r²SCAN with HSE06 band edges gives interstitial Co in wurtzite GaN in P63mc (remark: a lower state may be missing) a zero-phonon line energy E_ZPL for capture of an electron by the defect with charge +2 of 2.15 eV, a Franck–Condon relaxation energy on electron trapping by the +2 charge state of 0.54 eV, a mean phonon energy of the q → q − 1 electron-capture transition with q = +2 of 71 meV, a lower bound on the Huang–Rhys factor S for electron capture in charge state +2 of 7.6, a classical CC-diagram barrier to nonradiative electron trapping by a defect of charge +2 of 1.20 eV and a full width at half maximum of the emission band at room temperature for electron capture at charge +2 of 0.49 eV. HSE06+rVV10 on r²SCAN+rVV10 geometries gives single Fe atom on unsupported single-vacancy (SV) graphene, one C removed and the 3 vacancy-edge atoms exchanged for N (remark: the same calculation in r2SCAN+rVV10 missed its lab check) a maximum binding energy over all sites, relative to the free atom (positive = bound) of 3.95 eV, a relative energy of the permeation transition state (reference: isolated atom) of -2.19 eV, a most favourable site energy, adatom on the perfect sheet taken as zero of -3.82 eV and an energy relative to an adatom on the pristine sheet at the transition state for passing through of -2.05 eV. r²SCAN+rVV10 predicts that the reaction O-H* + MoOF4 → O-MoF4(OH)* on TiN(111) with θ(O) = 1 at the next N sites and θ(H) = 1/3 on top of the O (0.93 nm² cell) (remark: this method missed its lab check on barriers; crowded by its periodic images; the adsorbed molecule is an ion) has an ETS − EIS, with the adsorbed state as initial state (IS) of 0.41 eV. HSE06 on r²SCAN geometries gives an O atom (bonded to 2 In and 1 Zn; to 3 In and 1 Zn without the defect; 2.50 Å from the defect) at interstitial H (charge +1; as a hydroxyl; nearest metals Zn at 2.3 Å, Zn at 2.6 Å, Zn at 2.7 Å, In at 2.8 Å and In at 2.8 Å) in amorphous In-Ga-Zn oxide (In:Ga:Zn = 4:2:3) (remark: such values missed their lab check; a learned potential made the glass) a ¹⁷O C_Q of -1.92 MHz.